First-principles data

compound	space group	theory	result
MgBePN<sub>3</sub>	No. 9	r²SCAN	ρ 3.19 g/cm^3; signed distance to the hull of all other phases (positive above) 93 meV/atom; atomization energy per atom 4.93 eV per atom
Li<sub>3</sub>Ni<sub>2</sub>As<sub>2</sub>Cl	No. 139	r²SCAN	ρ 4.28 g/cm^3; signed distance to the hull of all other phases (positive above) 68 meV/atom; atomization energy per atom 3.51 eV per atom; density of states at the Fermi level 0.57 per eV per atom
Cr<sub>2</sub>Si	No. 139	r2SCAN+rVV10	ρ 6.30 g/cm^3; atomization energy per atom 4.19 eV per atom; density of states at the Fermi level 1.066 per eV per atom
AgCuAl<sub>2</sub>S<sub>4</sub>	No. 82	r²SCAN	ρ 3.72 g/cm^3; atomization energy per atom 4.15 eV per atom
AgZn<sub>2</sub>InSe<sub>4</sub>	No. 156	r2SCAN+rVV10	ρ 6.16 g/cm^3; atomization energy per atom 3.11 eV per atom
ordered In<sub>0.5</sub>Ga<sub>2.5</sub>N<sub>2</sub>	No. 156	r²SCAN	ρ 6.31 g/cm^3; signed distance to the hull of all other phases (positive above) 23 meV/atom; atomization energy per atom 4.07 eV per atom; density of states at the Fermi level 0.08 per eV per atom
Ti<sub>21</sub>W<sub>28</sub>C<sub>34</sub>	No. 146	r²SCAN	ρ 11.61 g/cm^3; signed distance to the hull of all other phases (positive above) 16 meV/atom; atomization energy per atom 7.56 eV per atom; density of states at the Fermi level 0.28 per eV per atom
Zn<sub>3</sub>InGaN<sub>4</sub>	No. 29	r²SCAN	ρ 6.49 g/cm^3; signed distance to the hull of all other phases (positive above) 34 meV/atom; atomization energy per atom 3.35 eV per atom; density of states at the Fermi level 0.00 per eV per atom